Computed values

formula & space group & case & method & resistivity from phonons at 300 K (in the basal plane) [μΩ cm] & resistivity from phonons at 300 K (along c) [μΩ cm] & electron-phonon coupling constant λ & electrons' mean free path at 300 K [nm] \\
\hline
Ba₂SrNa & P4mm, tetragonal & in the Ba₂SrCa lattice & PBEsol & 55.48 & 91.36 & 0.390 & 5.199 \\